Simulation summary

formula & symmetry & system & functional & remark & σ$_{p}$(T = 300 K) for direct multiphonon capture of a hole at a defect of charge -1 [cm²] \\
\hline
α-Al2O3 & R-3c & Ni on Al's site, net spin 1 μB at charge 0 and 2 μB at charge -1 & DD-r2SCAN + one-dimensional multiphonon theory with HSE06 coupling & a lower electronic state was found; from an extrapolated curve; other routes probably dominate; such values missed their lab check badly, and real capture can be far faster & 3.7e-20 \\